Simulation summary

| Compound | Symmetry | System | Theory | Remark | Result |
|---|---|---|---|---|---|
| TaCoGe | P4/nmm | uniaxial [001] strain of +0.75% | PBEsol | - | frequency of the lowest Γ-point optical mode (negative values denote imaginary frequencies) 93.02 cm⁻¹ |
| TaNbWRu3 | Pm | - | PET-OMat-S (machine-learned potential) | - | frequency of the lowest Γ-point optical mode (negative values denote imaginary frequencies) 67.28 cm⁻¹ |
| BaGa₂Te₄ | Cccm | - | HSE06 | - | volume per atom 36.0 Å3/atom |
| NaAuTe | F-43m | - | LDA | - | frequency of the lowest Γ-point optical mode (negative values denote imaginary frequencies) 76.57 cm⁻¹ |
| Y3LuAl4 | Im-3m | - | r2SCAN | - | electronic density of states near the Fermi level (within about 0.4 eV) 0.392 states/eV per atom; highest Gamma-point phonon wavenumber of the calculated cell 289.3 cm⁻¹; formation energy referenced to the Pm-3m phases of YAl and LuAl 6.785 meV/atom |
| CsBC | P6₃/mmc | - | RPA@r2SCAN | - | formation energy per atom 0.66 eV atom⁻¹ |
| Ra2YMoO6 | Fm-3m | - | PET-MAD-S 1.6 (machine-learned potential) | - | volume per atom 15.4 Å3/atom |
| Ta2Al3Pb | Fmmm | - | PBEsol | without LO-TO splitting | highest Γ-point phonon frequency 360 cm⁻¹ |